LiTeOF5 [P1] | r2SCAN meta-GGA | volume per atom 13 Å³/atom
Th$_2$La$_2$CN$_3$ [No. 47] | r2SCAN meta-GGA | net magnetic moment μ 0.0 Bohr magnetons per atom
Ca5V3O13 [P-6] | r2SCAN meta-GGA | K$_0$ 69 GPa
Gd16CoSi7O40 [P1] | r2SCAN meta-GGA | E$_f$ -3.5 eV/atom